Computed values

compound & space group & method & remark & net moment [μB per atom] \\
\hline
LiMn2FeO6 & R3 & r²SCAN+U & - & 0.10 \\
TiSe₃ & Cmcm, No. 63 & r²SCAN+rVV10 & - & 0.00 \\
Bi₂TeS₂ & P3m1, No. 156 & r²SCAN & - & 0.00 \\
BaCu₂As₂ & I4/mmm, No. 139 & r²SCAN & - & 0.00 \\
BaSrPt2 & P-6m2 & r²SCAN+rVV10 & - & 0.00 \\
Ca(HSeO3)2·H2O & P-1 & r²SCAN+rVV10 & - & 0.00 \\
TcIr₃ & P6₃/mmc, No. 194 & r²SCAN & - & 0.00 \\
KLiO & Cmce, No. 64 & r²SCAN & - & 0.00 \\
MgIr₄Al₃ & Cmmm, No. 65 & r²SCAN & - & 0.00 \\
Li₇PbSi₂ & Cmmm, No. 65 & r²SCAN & - & 0.00 \\
Mo₁₁Rh & Immm, No. 71 & r²SCAN & the magnetic order is undecided & 0.02 \\
UB₂O₆ & C2/c, No. 15 & GGA-PBEsol & - & 0.00 \\
RhGa3 & P42/mnm & r²SCAN & - & 0.00 \\
CdAsP & I2₁2₁2₁, No. 24 & r²SCAN & - & 0.00 \\
Pd₇Be & R32, No. 155 & r²SCAN & - & 0.00 \\
Ag₃IBr₃Cl & Aem2, No. 39 & r²SCAN+rVV10 & - & 0.00 \\
MgZnP & P3̄m1, No. 164 & r²SCAN & - & 0.00 \\
RuIrP & F4̄3m, No. 216 & GGA-PBEsol & - & 0.00 \\
Cs3Mg2F7 & I4/mmm & r²SCAN & - & 0.00 \\
Heusler Ru₂HfAl & - & r²SCAN & - & 0.00 \\
PbBrF & P4/nmm & HSE & - & 0.00 \\
LiPbO(OH) & P4/nmm & rev-vdW-DF2 & - & 0.00 \\
Ca(BF4)2 & I4/m & r²SCAN+rVV10 & - & 0.00 \\
SrCaNi2P2 & Aea2 & r²SCAN & - & 0.00 \\
K₂TeI₆ & P2₁/c, No. 14 & r²SCAN+rVV10 & - & 0.00 \\
BeCN₂ & Cmc2₁, No. 36 & r²SCAN & - & 0.00 \\
CaCl & P4/nmm, No. 129 & r²SCAN & - & 0.00 \\
KAuTe & Cmcm, No. 63 & r²SCAN+rVV10 & - & 0.00 \\
YbHCl & P4/nmm, No. 129 & r²SCAN & - & 0.00 \\
KZnBN₂ & P4/mmm, No. 123 & HSE & - & 0.00 \\
Zr₂AsN & R3̄m, No. 166 & r²SCAN & - & 0.00 \\
AsTe₂O₆F & Pmn2₁, No. 31 & r²SCAN+D4 & - & 0.00 \\